Simulation summary

Crystal; Symmetry; System; Functional; Result
H2GeMoO6; No. 148; same cell size and shape as H2SnMoO6; DFT-PBE; "average nearest-neighbor distance ⟨d_NN⟩ 1.610 angstrom; ⟨d⟩ from the Ge site to its 6 NNs 1.999 angstrom"
Ta3AlC2 MAX phase; -; ε_biax = +2% in the (0001) plane, all other strains zero; DFT-PBEsol; "average nearest-neighbor distance ⟨d_NN⟩ 2.315 angstrom; min. Al–1NN distance 2.881 angstrom; longest Al bond length in the first coordination shell 3.139 angstrom"
Zr2S3Te; No. 156; same cell size and shape as W2S3Te; PBE+D3(BJ); "average nearest-neighbor distance ⟨d_NN⟩ 2.561 angstrom; ⟨d⟩ from the Zr site to its 6 NNs 2.607 angstrom"
vanadium molybdenum sulfide VMo2S6; -; sheet; DFT-PBE; "average nearest-neighbor distance ⟨d_NN⟩ 2.373 angstrom; thickness between the outermost atoms 3.420 angstrom; lattice parameter a 3.184 angstrom; lattice parameter b 16.99 angstrom; ⟨d⟩ from the Mo site to its 6 NNs 2.445 angstrom"
manganese titanium tin oxide MnTi2SnO6; No. 146; ε_biax = +1.5% in the (0001) plane, all other strains zero; DFT-PBEsol; "average nearest-neighbor distance ⟨d_NN⟩ 1.973 angstrom; min. Sn–1NN distance 2.393 angstrom; longest Sn bond length in the first coordination shell 2.502 angstrom"
barium indium niobate; No. 38; same cell size and shape as Pb2InNbO6; DFT-PBE; "average nearest-neighbor distance ⟨d_NN⟩ 2.153 angstrom; ⟨d⟩ from the Ba site to its 3 NNs 2.822 angstrom"
molybdenum tin sulfide MoSn3S8; No. 166; ε_biax = -3.6% in the (11-20) plane, all other strains zero; DFT-PBE; "average nearest-neighbor distance ⟨d_NN⟩ 2.494 angstrom; min. Mo–1NN distance 2.433 angstrom; longest Mo bond length in the first coordination shell 2.442 angstrom"
rhombohedral elemental antimony; No. 166; ε = +1.5% along [11-20], all other strain components zero; DFT-PBE; "average nearest-neighbor distance ⟨d_NN⟩ 2.956 angstrom; min. Sb–1NN distance 2.956 angstrom; longest Sb bond length in the first coordination shell 2.968 angstrom"
barium calcium silicide BaCaSi4; No. 20; ε_biax = +2.25% in the (010) plane, all other strains zero; DFT-PBEsol; "average nearest-neighbor distance ⟨d_NN⟩ 2.676 angstrom; min. Ba–1NN distance 3.280 angstrom; longest Ba bond length in the first coordination shell 4.070 angstrom"
cadmium aluminum oxide Cd3Al2O6; No. 160; same cell size and shape as Cd3Ga2O6; DFT-PBEsol; "average nearest-neighbor distance ⟨d_NN⟩ 2.052 angstrom; mean first-shell distance ⟨R⟩ for the Al site 2.019 angstrom"
AgGa intermetallic; No. 166; same cell size and shape as AgAl; DFT-PBEsol; "average nearest-neighbor distance ⟨d_NN⟩ 2.768 angstrom; ⟨d⟩ from the Ga site to its 12 NNs 2.844 angstrom"
Ga5AlN5P; No. 156; shear strain of +1.5% between the [1-100] and [11-20] directions; DFT-PBEsol; "average nearest-neighbor distance ⟨d_NN⟩ 1.969 angstrom; min. Al–1NN distance 1.897 angstrom; longest Al bond length in the first coordination shell 1.964 angstrom"
platinum(IV) selenide; No. 164; same cell size and shape as SnSe2; rev-vdW-DF2; "average nearest-neighbor distance ⟨d_NN⟩ 2.563 angstrom; ⟨d⟩ from the Pt site to its 6 NNs 2.563 angstrom"
Eu2GaAl3; R-3m; -2.25% biaxial strain in the (0001) plane, other dimensions held; DFT-PBEsol; "average nearest-neighbor distance ⟨d_NN⟩ 2.891 angstrom; min. Eu–1NN distance 3.193 angstrom; longest Eu bond length in the first coordination shell 3.500 angstrom"
barium iron sulfide BaFe2S4; No. 87; ε = -1.5% along [001], all other strain components zero; DFT (LDA); "average nearest-neighbor distance ⟨d_NN⟩ 2.242 angstrom; min. Fe–1NN distance 2.084 angstrom; longest Fe bond length in the first coordination shell 2.084 angstrom"
ScGeGaTe4; No. 22; same cell size and shape as ScGeSbTe4; DFT-PBEsol; "average nearest-neighbor distance ⟨d_NN⟩ 2.887 angstrom; ⟨d⟩ from the Ga site to its 6 NNs 2.973 angstrom"